First-principles data

formula; case; method; isotropic ¹³C hyperfine coupling constant [MHz]; anisotropic ¹³C HFC A_aniso (A∥ = A_iso + 2A_aniso) [MHz]; net spin within the atom's Voronoi cell [electrons]
cubic diamond (carbon); complex of magnesium on a lattice site and germanium on a lattice site (Mg_C–Ge_C), charge -1, spin 1/2, about Cs symmetry, nucleus: C with 3 C at 1.45 to 1.53 Å and 1 Mg at 1.84 Å, 2.25 Å from the atom with the most spin; PBEsol on HSE06 geometries; 98.3; 34.9; 0.283